{"formula": "zinc-blende GaSb", "sg": "F-43m", "xc": "PET-MAD-S 1.6 (machine-learned potential)", "volume [Å³/atom]": 28.9}
{"formula": "intermetallic WRh₂Cu", "sg": "Fmmm, no. 69", "xc": "r²SCAN", "lattice constant a [Å]": 5.490, "lattice constant b [Å]": 5.491, "lattice constant c [Å]": 7.237, "density [g/cm³]": 13.80, "mean distance to the nearest neighbour [Å]": 2.654, "mean distance from W to its 12 nearest neighbours [Å]": 2.684}
{"formula": "zircon-type HfSiO₄", "case": "-2% (110) biaxial strain", "xc": "r²SCAN", "energy relative to the unstrained cell [meV/atom]": 9.807, "mean in-plane stress, positive in tension [GPa]": -7.376}
{"formula": "Bi₂Sb₂SeSTe₄", "sg": "P2/m, no. 10", "xc": "PET-OMat-S+D3(BJ) (machine-learned potential)", "formation energy [eV/atom]": -0.26}
{"formula": "PbSi₃C₃Sn", "sg": "Pm, no. 6", "case": "+1% (001) biaxial strain", "xc": "r²SCAN+rVV10", "volume [Å³/atom]": 16.0}
{"formula": "TlCd₂PN₄", "sg": "Pmn2₁, no. 31", "xc": "PET-OMat-S (machine-learned potential)", "lowest optical phonon at the zone centre (negative if imaginary) [cm⁻¹]": 64.23}
{"formula": "cesium strontium scandium iodide (CsSrScI₆)", "sg": "P312, no. 149", "xc": "r²SCAN", "remark": "doubtful", "hole mass (harmonic mean over directions) [m_e]": 3.176}
{"formula": "intermetallic TiRuPt", "sg": "P6₃/mmc, no. 194", "xc": "GGA-PBEsol", "bulk modulus [GPa]": 248}
{"formula": "Ni2In-type CaH₂", "sg": "P6₃/mmc, no. 194", "case": "unrelaxed symmetry: Cmcm", "xc": "GGA-PBEsol", "formation energy [eV/atom]": -0.58, "lab value": "CaH2 (Pnma): formation enthalpy = -189 kJ/mol (298.15 K)"}
{"formula": "intermetallic Ca₂AgMg", "sg": "Amm2, no. 38", "xc": "r²SCAN", "remark": "without LO-TO splitting", "highest zone-center phonon [cm-1]": 237}
{"formula": "indium telluride (In₃Te₄)", "sg": "R3̄m, no. 166", "case": "-0.5% (0001) biaxial strain", "xc": "rVV10", "volume [Å³/atom]": 32.3}
{"formula": "intermetallic GdPdZn₂Al", "sg": "Imm2, no. 44", "xc": "MACE-MPA-0 (machine-learned potential)", "shear modulus (Hill average) [GPa]": 18.51, "Young's modulus (Hill average) [GPa]": 51.27, "Poisson's ratio (Hill average)": 0.385, "longitudinal speed of sound in a polycrystal [km/s]": 3.646, "transverse speed of sound in a polycrystal [km/s]": 1.579, "elastic Debye temperature [K]": 199.6}